{"formula": "Pt(111) surface with an adatom", "case": "reaction PtCl2(NH3)2* → PtCl2(NH3)2(g) at the added Pt atom (originally bonded to 3 Pt), 1.67 nm² surface cell", "xc": "RPBE//r2SCAN+rVV10", "remark": "not checked against measurements; a state may be metastable; its electronic state is in doubt; r2SCAN+rVV10's magnetism here may be an artefact", "E_des(etch product) [eV]": 0.44}
{"formula": "TMIn precursor adsorbed on a bare (110)-oriented InP substrate", "case": "associative (non-dissociative) adsorption at 0.68 nm⁻²", "xc": "r2SCAN+rVV10", "remark": "partly dissociated, with a bond stretched by over 18%; at best metastable, as a reacted form is lower in r2SCAN+rVV10", "energy cost of deforming the surface to its adsorbed geometry [eV]": 0.57, "ΔE_def of the adsorbate [eV]": 2.28, "ΔE_int of the deformed adsorbate and slab [eV]": -4.36, "nonlocal dispersion component of E_ads [eV]": -0.38}